DFT results

Calculations on a surface Hf atom (bonded to 6 O and H; 3.0 Å below the adsorbate-free surface's top heavy atom) beside intact adsorbed SiH3Cl on amorphous HfO2 with 6.7 OH per nm² (coverage 0.84 per nm²) with r2SCAN on r2SCAN+rVV10 geometries (remark: one small patch, and a learned potential made the glass; at best metastable, as a reacted form is lower) yield a Bader charge of Hf (ground state) of 2.60 e and a Bader charge of Hf (with the core hole, counting its charge) of 2.74 e.